First-principles data

A C atom (bonded to 4 C) of intact adsorbed tBuCOOH on dried non-crystalline SiO2 with strained, surface-exposed Si and free OH at an areal density of 1.4 nm⁻² (surface concentration Γ = 0.69 nm⁻²) was studied in HSE06 ΔSCF on r2SCAN+rVV10 geometries (remark: its lab check passed, but had no case like this; one small patch, and a learned potential made the glass; the surface is metastable, as it has a lower form; at best metastable, as a reacted form is lower), where its C 1s XPS peak position on a binding-energy scale zeroed at the adsorbate-free surface's vacuum level and calibrated with one measured line equals 292.16 eV.
A C atom (in C13H17HfO; bonded to H, 2 C and Hf, and to Ru of the surface; one of 2 alike) of reacted Hf(MeCp)2Me(OMe) (split into C13H17HfO (on Ru) and CH3 (on Ru)) on clean Ru(0001) surface (surface concentration Γ = 0.63 nm⁻²) was studied in r2SCAN ΔSCF on r2SCAN+rVV10 geometries (remark: its lab check passed, but had no case like this; other products may be lower), where its Fermi-referenced C 1s XPS binding energy calibrated to a single measured peak equals 284.47 eV.